Computed values

Formula, Symmetry, Case, Theory, Remark, Result
La3Al15Zr5O37, "Cc, No. 9", -, PBEsol, doubtful: the cell isn't fully relaxed, polycrystalline shear modulus in the Voigt-Reuss-Hill approximation 66.92 GPa; VRH Young's modulus 171.8 GPa; ν_VRH 0.283; longitudinal wave velocity of the polycrystalline aggregate 6.874 km/s; transverse wave speed cT in a polycrystalline solid 3.779 km/s
Ni2CoAl4, "R-3m, No. 166", -, MACE-MPA-0 (machine-learned potential), doubtful: it relaxed to a cell whose proportions differ from the given one's by over 8%, polycrystalline shear modulus in the Voigt-Reuss-Hill approximation 17.87 GPa; VRH Young's modulus 50.76 GPa; elastic modulus C11 117.0 GPa; elastic modulus C12 106.8 GPa; elastic modulus C13 92.38 GPa; elastic modulus C33 140.9 GPa
FePTe, P21/c, -, PET-OMat-S (machine-learned potential), -, polycrystalline shear modulus in the Voigt-Reuss-Hill approximation 101.1 GPa; VRH Young's modulus 242.7 GPa; ν_VRH 0.201; longitudinal wave velocity of the polycrystalline aggregate 6.167 km/s; transverse wave speed cT in a polycrystalline solid 3.773 km/s; θD from the mean sound velocity 485.0 K
NaYSn2O6, "P4/mmm, No. 123", -, SevenNet-l3i5+D3(BJ) (machine-learned potential), -, polycrystalline shear modulus in the Voigt-Reuss-Hill approximation 77.81 GPa; VRH Young's modulus 200.8 GPa; elastic modulus C11 302.4 GPa; elastic modulus C12 73.96 GPa; elastic modulus C13 93.09 GPa; elastic modulus C33 314.1 GPa
VGa2, "P6222, No. 180", -, MACE-MPA-0 (machine-learned potential), doubtful: the cell is unstable against strain in DFT, polycrystalline shear modulus in the Voigt-Reuss-Hill approximation 43.32 GPa; VRH Young's modulus 116.3 GPa; elastic modulus C11 199.8 GPa; elastic modulus C12 91.10 GPa; elastic modulus C13 69.18 GPa; elastic modulus C33 252.7 GPa
Sr2SiO4, "I4/mmm, No. 139", -, MACE-MPA-0+D3(BJ) (machine-learned potential), -, polycrystalline shear modulus in the Voigt-Reuss-Hill approximation 86.77 GPa; VRH Young's modulus 215.5 GPa; elastic modulus C11 227.2 GPa; elastic modulus C12 93.81 GPa; elastic modulus C13 91.72 GPa; elastic modulus C33 242.6 GPa
C4H20B4Cl2N2O6, "P-1, No. 2", at 3 GPa, rVV10, -, polycrystalline shear modulus in the Voigt-Reuss-Hill approximation 9.86 GPa; VRH Young's modulus 26.98 GPa; ν_VRH 0.368
ScHf2VC4, P2/m, -, PET-OMAD-S (machine-learned potential), -, polycrystalline shear modulus in the Voigt-Reuss-Hill approximation 167.6 GPa; VRH Young's modulus 405.0 GPa; ν_VRH 0.208; longitudinal wave velocity of the polycrystalline aggregate 7.015 km/s; transverse wave speed cT in a polycrystalline solid 4.258 km/s; θD from the mean sound velocity 625.1 K
Ag3TlGa2S6, I-4, on the lattice of Ag3TlGa2Se6, PET-OMAD-S (machine-learned potential), -, polycrystalline shear modulus in the Voigt-Reuss-Hill approximation 19.40 GPa; VRH Young's modulus 47.83 GPa; elastic modulus C11 47.45 GPa; elastic modulus C12 19.62 GPa; elastic modulus C13 21.75 GPa; elastic modulus C33 47.57 GPa
PtAgCu2, "P2/m, No. 10", -, MACE-MPA-0 (machine-learned potential), -, polycrystalline shear modulus in the Voigt-Reuss-Hill approximation 48.51 GPa; VRH Young's modulus 130.8 GPa; ν_VRH 0.348; longitudinal wave velocity of the polycrystalline aggregate 4.116 km/s; transverse wave speed cT in a polycrystalline solid 1.989 km/s; θD from the mean sound velocity 272.6 K
CsYCdCl6, "P312, No. 149", -, r²SCAN, -, polycrystalline shear modulus in the Voigt-Reuss-Hill approximation 5.48 GPa; VRH Young's modulus 14.69 GPa; elastic modulus C11 29.33 GPa; elastic modulus C12 15.44 GPa; elastic modulus C13 11.56 GPa
Na2MgZnF6, "R3, No. 146", -, SevenNet-0 (machine-learned potential), -, polycrystalline shear modulus in the Voigt-Reuss-Hill approximation 28.11 GPa; VRH Young's modulus 73.07 GPa; elastic modulus C11 107.1 GPa; elastic modulus C12 50.15 GPa; elastic modulus C13 38.70 GPa; elastic modulus C33 84.59 GPa
LaInGa, "P63/mmc, No. 194", -, PET-OMAD-S (machine-learned potential), -, polycrystalline shear modulus in the Voigt-Reuss-Hill approximation 27.29 GPa; VRH Young's modulus 70.10 GPa; elastic modulus C11 108.5 GPa; elastic modulus C12 44.29 GPa; elastic modulus C13 45.67 GPa; elastic modulus C33 48.95 GPa
LiZn2GaS4, "I-42m, No. 121", -, MACE-MPA-0+D3(BJ) (machine-learned potential), -, polycrystalline shear modulus in the Voigt-Reuss-Hill approximation 27.35 GPa; VRH Young's modulus 72.15 GPa; elastic modulus C11 86.24 GPa; elastic modulus C12 53.84 GPa; elastic modulus C13 58.04 GPa; elastic modulus C33 85.74 GPa
ZrPdSi, "P63mc, No. 186", -, PET-OMat-S (machine-learned potential), -, polycrystalline shear modulus in the Voigt-Reuss-Hill approximation 63.97 GPa; VRH Young's modulus 166.8 GPa; ΔE relative to Pnma 129.7 meV per atom; ν_VRH 0.303; longitudinal wave velocity of the polycrystalline aggregate 5.578 km/s; transverse wave speed cT in a polycrystalline solid 2.963 km/s
Mg2Al2ZnS6, "C2/m, No. 12", -, PET-OMat-S (machine-learned potential), -, polycrystalline shear modulus in the Voigt-Reuss-Hill approximation 46.03 GPa; VRH Young's modulus 110.6 GPa; ν_VRH 0.202; longitudinal wave velocity of the polycrystalline aggregate 6.411 km/s; transverse wave speed cT in a polycrystalline solid 3.920 km/s; θD from the mean sound velocity 490.2 K
Ag2MgSnSTe3, Cc, -, PET-OMAD-S (machine-learned potential), -, polycrystalline shear modulus in the Voigt-Reuss-Hill approximation 12.83 GPa; VRH Young's modulus 34.54 GPa; ν_VRH 0.346; longitudinal wave velocity of the polycrystalline aggregate 3.187 km/s; transverse wave speed cT in a polycrystalline solid 1.546 km/s; θD from the mean sound velocity 166.6 K
Fe2Ni9Cu, "P4/mmm, No. 123", -, PET-OMat-S (machine-learned potential), -, polycrystalline shear modulus in the Voigt-Reuss-Hill approximation 91.67 GPa; VRH Young's modulus 235.2 GPa; elastic modulus C11 252.6 GPa; elastic modulus C12 142.8 GPa; elastic modulus C13 145.0 GPa; elastic modulus C33 252.6 GPa
Ga4GeO4, "Cmc21, No. 36", -, SevenNet-l3i5 (machine-learned potential), -, polycrystalline shear modulus in the Voigt-Reuss-Hill approximation 17.38 GPa; VRH Young's modulus 47.81 GPa; ν_VRH 0.376; longitudinal wave velocity of the polycrystalline aggregate 4.516 km/s; transverse wave speed cT in a polycrystalline solid 2.016 km/s; θD from the mean sound velocity 258.7 K
Ir3SiO8, "Immm, No. 71", -, MACE-MPA-0 (machine-learned potential), -, polycrystalline shear modulus in the Voigt-Reuss-Hill approximation 68.30 GPa; VRH Young's modulus 188.2 GPa; ν_VRH 0.378; longitudinal wave velocity of the polycrystalline aggregate 5.957 km/s; transverse wave speed cT in a polycrystalline solid 2.643 km/s; θD from the mean sound velocity 407.2 K
Fe4Cd3Ge, "P4/mmm, No. 123", on the lattice of Fe4Al3Ge, PET-OMat-S (machine-learned potential), -, polycrystalline shear modulus in the Voigt-Reuss-Hill approximation 79.83 GPa; VRH Young's modulus 219.7 GPa; elastic modulus C11 317.7 GPa; elastic modulus C12 264.7 GPa; elastic modulus C13 307.9 GPa; elastic modulus C33 366.1 GPa
Nb4CoNi3Si4, "Pm, No. 6", -, MACE-MPA-0 (machine-learned potential), -, polycrystalline shear modulus in the Voigt-Reuss-Hill approximation 106.8 GPa; VRH Young's modulus 275.1 GPa; ν_VRH 0.288; longitudinal wave velocity of the polycrystalline aggregate 6.999 km/s; transverse wave speed cT in a polycrystalline solid 3.821 km/s; θD from the mean sound velocity 531.5 K
MnNiSe2O8, "P-3m1, No. 164", -, PBEsol, not the ground state, polycrystalline shear modulus in the Voigt-Reuss-Hill approximation 29.72 GPa; VRH Young's modulus 80.80 GPa; elastic modulus C11 181.5 GPa; elastic modulus C12 91.36 GPa; elastic modulus C13 66.65 GPa; elastic modulus C33 101.8 GPa
TlRhS2, "R3m, No. 160", -, r²SCAN, -, polycrystalline shear modulus in the Voigt-Reuss-Hill approximation 28.13 GPa; VRH Young's modulus 74.69 GPa; elastic modulus C11 135.4 GPa; elastic modulus C12 54.76 GPa; elastic modulus C13 46.87 GPa; elastic modulus C33 94.69 GPa
Na2Cd2GeSn, "P-6m2, No. 187", -, SevenNet-l3i5 (machine-learned potential), -, polycrystalline shear modulus in the Voigt-Reuss-Hill approximation 13.66 GPa; VRH Young's modulus 35.96 GPa; elastic modulus C11 70.29 GPa; elastic modulus C12 37.23 GPa; elastic modulus C13 18.52 GPa; elastic modulus C33 34.19 GPa
BeRuSi, I4mm, -, SevenNet-l3i5+D3(BJ) (machine-learned potential), -, polycrystalline shear modulus in the Voigt-Reuss-Hill approximation 80.52 GPa; VRH Young's modulus 218.0 GPa; elastic modulus C11 327.2 GPa; elastic modulus C12 196.8 GPa; elastic modulus C13 188.5 GPa; elastic modulus C33 453.2 GPa
Cs2NbI6, "Fm-3m, No. 225", -, PET-OMAD-S (machine-learned potential), -, polycrystalline shear modulus in the Voigt-Reuss-Hill approximation 7.06 GPa; VRH Young's modulus 17.68 GPa; elastic modulus C11 17.96 GPa; elastic modulus C12 8.83 GPa; elastic modulus C44 9.46 GPa; ν_VRH 0.252
WNb10, "C2/m, No. 12", -, PET-OMat-S (machine-learned potential), -, polycrystalline shear modulus in the Voigt-Reuss-Hill approximation 12.59 GPa; VRH Young's modulus 36.90 GPa; ν_VRH 0.465; longitudinal wave velocity of the polycrystalline aggregate 4.569 km/s; transverse wave speed cT in a polycrystalline solid 1.164 km/s; θD from the mean sound velocity 150.7 K
Rh3Pt2Ni, "C2/m, No. 12", -, MACE-MPA-0 (machine-learned potential), -, polycrystalline shear modulus in the Voigt-Reuss-Hill approximation 104.7 GPa; VRH Young's modulus 275.9 GPa; ν_VRH 0.318; longitudinal wave velocity of the polycrystalline aggregate 5.162 km/s; transverse wave speed cT in a polycrystalline solid 2.666 km/s; θD from the mean sound velocity 366.7 K
Sc4Ag2CuAl, "R-3m, No. 166", -, PET-OMat-S (machine-learned potential), -, polycrystalline shear modulus in the Voigt-Reuss-Hill approximation 33.11 GPa; VRH Young's modulus 87.28 GPa; elastic modulus C11 133.9 GPa; elastic modulus C12 61.90 GPa; elastic modulus C13 44.24 GPa; elastic modulus C33 149.9 GPa
Ga2Al3AsSb4, Cm, -, PET-OMat-S (machine-learned potential), -, polycrystalline shear modulus in the Voigt-Reuss-Hill approximation 29.82 GPa; VRH Young's modulus 74.32 GPa; ν_VRH 0.246; estimated Vickers hardness (empirical correlation) 4.502 GPa; longitudinal wave velocity of the polycrystalline aggregate 4.432 km/s; transverse wave speed cT in a polycrystalline solid 2.571 km/s
InSbSe2, "R-3m, No. 166", -, PBEsol, -, polycrystalline shear modulus in the Voigt-Reuss-Hill approximation 22.36 GPa; VRH Young's modulus 57.77 GPa; elastic modulus C11 81.24 GPa; elastic modulus C12 27.02 GPa; elastic modulus C13 38.24 GPa; elastic modulus C33 51.85 GPa